Compound; Theory; Remark; Result
Ac(110) deposited on cubic SrZrO₃(100), fit 4; r2SCAN+rVV10; -; "shortest interatomic distance across the interface 2.57 Å; interface dipole 1.35 eV"
LiCl(100)/B₆P(10-11) heterojunction; r2SCAN+rVV10 with HSE06 band edges; -; "valence band offset of LiCl with respect to B₆P -3.76 eV; conduction band offset of LiCl with respect to B₆P 0.932 eV"
cubic HfO₂(111)/CaSe(100) heterojunction; r2SCAN+rVV10 with HSE06 band edges; -; "valence band offset of HfO₂ with respect to CaSe -2.60 eV; conduction band offset of HfO₂ with respect to CaSe -0.0104 eV"
CrB(021) deposited on Bi₂Te₂S(0001), fit 2; r2SCAN+rVV10; this method failed a lab check: work of separation; W_sep 2.14 J m⁻²
film of Ag(001) on baddeleyite-structured ZrO₂(−111); r2SCAN+rVV10 with HSE06 band edges; -; E_c − E_F at the interface 1.21 eV
1L-Bi₂Te₃ supported on Ni(111); r2SCAN+rVV10; -; "unrelaxed separation energy per unit area 1.42 J m⁻²; interlayer distance 2.19 Å; WF of the contact 5.03 eV; change in E_vac after adding the 2D layer -0.547 eV"
Ta₃N₅(110) deposited on TiO₂(112) (I4₁/amd), fit 3; r2SCAN+rVV10; -; "W_sep 1.38 J m⁻²; shortest interatomic distance across the interface 1.90 Å; interface dipole -0.665 eV"
Na₂HgO₂(001) deposited on Rb₂ZnCl₄(001), fit 2; r2SCAN+rVV10; -; "W_sep 0.266 J m⁻²; shortest interatomic distance across the interface 2.82 Å; interface dipole -0.0871 eV"